DFT-r2SCAN gives Cu segregated at the Σ3 (111)[1-10] symmetric tilt grain boundary in fcc Ir (A = 0.77 nm² per solute) (remark: this method missed its lab check) an E_seg at the most favorable segregation site, relative to a substitutional site in bulk Ir (negative if bound) of -0.22 eV.